{"compound": "hydroxylated α-Al2O3(0001) surface bearing 15.3 bridging OH per nm²", "system": "reaction O-H* + GeMe4 → O-GeMe3* + CH4 (first ligand exchange), 1.37 nm² cell", "method": "r2SCAN+rVV10", "length of the new Ge-O bond in the product [Å]": 1.86}
{"compound": "Ge(110) with a monolayer of H (one on each outermost Ge atom)", "system": "etch step (*Ge)(*GeH)Ge(OH)2 + H2O(g) → (*Ge)Ge(OH)3 + *GeH2 (H2O breaking the Ge-Ge chain bond; once the site has reacted with 1 H2O), 1.36 nm² cell", "method": "r2SCAN+rVV10", "length of the new Ge-O bond in the product [Å]": 1.80, "length of the new Ge-H bond in the product [Å]": 1.53}
{"compound": "(101) face of α-cristobalite (SiO2) bearing 4.9 single silanols (≡Si–OH) per square nanometre", "system": "reaction O-H* + Ge(OMe)4 → O-Ge(OMe)3* + MeOH (first ligand exchange), 1.63 nm² cell", "method": "r2SCAN+rVV10", "length of the new Ge-O bond in the product [Å]": 1.74}